Calculated properties

## L11 PtCu (R-3m), -1% biaxial strain in the (0001) plane
PET-MAD-S 1.6 (machine-learned potential) results
volume: 13 Å³ per atom

## hexagonal TaFeP2I2 (P-6m2, no. 187), (0001) in-plane biaxial strain of +0.8%
PBE+D3(BJ) results
volume: 21 Å³ per atom